With PBEsol, we obtain for La2NdAg in I4/mmm, No. 139 a heat of formation of -0.09 eV/atom.
With HSE06, we obtain for Ag2InGaSeTe3 in P1, No. 1 (P1 configuration, 67% heteroatomic pairs) a computed energy band gap of 1.09 eV.
Calculations on Ba2MgSb2 in P-3m1, No. 164 with PET-OMat-S (machine-learned potential) (remark: doubtful: the cell is unstable against strain in DFT) yield an elastic stiffness c11 of 17.70 GPa, an elastic stiffness c12 of 38.21 GPa, an elastic stiffness c13 of 13.67 GPa, an elastic stiffness c33 of 44.52 GPa and an elastic stiffness c44 of 10.38 GPa.
With r²SCAN, we obtain for Ga3AlN4 in P3m1 a directionally averaged hole effective mass (harmonic mean) of 0.657 mₑ.
With PBEsol, we obtain for Ge5Se7 in C2/m, No. 12 an average volume per atom of 22.1 A^3/atom.
Calculations on Rb2CdSnTe4 in I-42m, No. 121 with PBEsol (remark: without LO-TO splitting) yield a highest Γ-point phonon frequency of 187 cm-1.
Calculations on Cu2CdSnTe4 in Aem2, No. 39 with HSE06 yield an average volume per atom of 30.7 A^3/atom.
With BEEF-vdW, we obtain for Sc2MnCuSi4 in Amm2 (-1.2% biaxial strain in the (001) plane) a density of electronic states g(E) within roughly 0.2 eV on either side of the Fermi level of 0.547 states/eV per atom, a strain energy per atom of 4.335 meV atom⁻¹ and a mean biaxial stress (tension positive) of -3.848 GPa.
Calculations on RbNdO2 in R-3m, No. 166 with OFR2 yield a density of electronic states g(E) within roughly 0.2 eV on either side of the Fermi level of 0.768 states/eV per atom, a mean Fermi velocity ⟨vF⟩ of 1.153 10⁵ m/s, a degree of spin polarisation around EF of 100 % and a largest on-site spin moment of 2.358 μ_B.
Calculations on La2Cu2Au3 in C2/m, No. 12 (under 1 GPa) with r²SCAN yield a computed energy band gap of 0.00 eV.
Calculations on zinc metasilicate (ZnSiO3) in Cmcm, No. 63 with PBEsol yield a directionally averaged hole effective mass (harmonic mean) of 1.150 mₑ and a median energy of optical excitations of 11.01 eV.
Calculations on FeZn6 in Fm-3m (+3% biaxial strain in the (111) plane) with MACE-MPA-0 (machine-learned potential) yield an average volume per atom of 15.6 A^3/atom.